According to LDA, hexagonal PdBaAs (No. 187) has a mean magnitude of the group velocity on the Fermi surface of 4.299 10⁵ m/s.

At the r²SCAN level, rhombohedral InHf2N (No. 166) (remark: doubtful) shows a mean magnitude of the group velocity on the Fermi surface of 4.847 10⁵ m/s.

According to MS2, tetragonal Ni2MoW (No. 123) (remark: doubtful) has a mean magnitude of the group velocity on the Fermi surface of 3.632 10⁵ m/s.

At the r²SCAN level, hexagonal BiNa (No. 194) shows a mean magnitude of the group velocity on the Fermi surface of 4.203 10⁵ m/s.

At the LDA level, tetragonal ZnPr2Si (No. 123) shows a mean magnitude of the group velocity on the Fermi surface of 0.516 10⁵ m/s, a spin polarisation in the vicinity of the Fermi level of 86.69 % and a maximum spin magnetic moment on a single atom of 2.017 μ_B.

At the LDA (VWN)+SOC level, tetragonal AlNi2Nb (No. 123) (remark: doubtful) shows a mean magnitude of the group velocity on the Fermi surface of 4.400 10⁵ m/s.

According to LDA, B2 AlIr (+1.5% uniaxial strain along [001]) (remark: doubtful) has a mean magnitude of the group velocity on the Fermi surface of 4.133 10⁵ m/s.

At the LDA level, tetragonal Ru2MoTi (No. 123) (+1.6% biaxial strain in the (100) plane, other dimensions held) shows a mean magnitude of the group velocity on the Fermi surface of 4.088 10⁵ m/s.